formula; space group; case; theory; remark; resistivity at 300 K [μΩ cm]; observed
fcc Al; -; -3.6% uniaxial strain along [111], other dimensions held; PBEsol; -; 2.1; unstrained Al (Fm-3m): resistivity = 2.65 μΩ cm (293 K)
TiTaZn4; P4/mmm; on the lattice of TiVZn4; r2SCAN; -; 10.2; -
GaNiTi; I4mm, #107; -; r2SCAN; -; 47.8; -
B2CCaPt2; I4/mmm, #139; on the lattice of SrPt2B2C; PBEsol; -; 20.1; -
GeLa2Ni2Si; P-6m2, #187; -; PBEsol; -; 56.2; -
AgCuInY; F-43m, #216; on the lattice of ScAgCuIn; PBEsol; -; 13.7; -
LaSnZn; P4/nmm, #129; on the lattice of MgLaSn; r2SCAN; -; 158.9; -
Si2V3W; Fmm2, #42; on the lattice of Ta3WSi2; r2SCAN; doubtful; 146.3; -
TiZn3Zr2; P4/mmm, #123; -; PBEsol; doubtful; 32.2; -
Ti3Ru4Ta; Pmmm; -; r2SCAN; -; 12.7; -
Ir3Li; P4/mmm, #123; on the lattice of Ir3Zn; r2SCAN; -; 11.9; -
Ba2Ir; P63mc; -; PBEsol; -; 66.2; -